First-principles data

CsLuTi2O6 (P4/mmm) / GGA-PBE / heat of formation: -2.81 eV/atom
O3-lithium titanium disulfide / optB88-vdW (remark: doubtful) / magnetic moment: 0.08 μB/atom
cubic RbRe₂O₆ (Fd-3m) / PET-OMat-S (machine-learned potential) / VRH shear modulus G: 76.06 GPa / E_VRH: 189.0 GPa / elastic constant C11: 202.5 GPa / elastic constant C12: 82.31 GPa / elastic constant C44: 89.06 GPa / isotropic Poisson ratio (VRH): 0.243
Si, sheet / MACE-MPA-0 (machine-learned potential) / average two-dimensional elastic modulus E2D: 23.69 N/m